According to r2SCAN+U, Ti$_2$Mn$_2$BiSr$_3$O$_{12}$ [C2/m] has a Curie-Weiss temperature θ$_{CW}$ of 801 K.
According to r2SCAN meta-GGA, PdPbBaF$_6$ [Aea2] has a mean net atomic charge of Ba from Bader analysis of 1.73 e, a mean net atomic charge of Pb from Bader analysis of 1.64 e, a mean net atomic charge of Pd from Bader analysis of 1.14 e and a mean net atomic charge of F from Bader analysis of -0.75 e.
According to r2SCAN shifted to the HSE06 gap, BaPbP2O7 [Pnma] has a n$_∞$ of 1.73, a high-frequency dielectric constant ε$_∞$ of 2.98, a n at 589 nm of 1.75, a birefringence Δn at long wavelengths of 0.014, a Δn at 589 nm of 0.014 and a V-number of 49.
According to r2SCAN meta-GGA, Tl$_3$Er$_5$ [I4/mcm] has a ΔE$_f$ of -0.41 eV atom⁻¹.